DFT results

- zinc-blende CdTe (No. 216), cadmium antisite on the tellurium site (CdTe), charge 0, atom: Cd with 4 Cd at 2.83 to 2.90 Å, part of the defect: PBEsol ΔSCF on r2SCAN geometries (remark: such values missed their lab check, which had only other elements) Cd 3d core-level shift relative to the perfect crystal 0.10 eV